Computed values

According to ωB97X-D3(BJ), gaseous AsS2 (name: arsenic disulfide) has a q$_{Hirshfeld}$(As) of 0.30 e, a Hirshfeld charge per S atom of -0.15 e, a Hirshfeld spin population ρ$_{spin}$(As) of 0.34 and an integrated spin density on each S atom (Hirshfeld partitioning) of 0.33.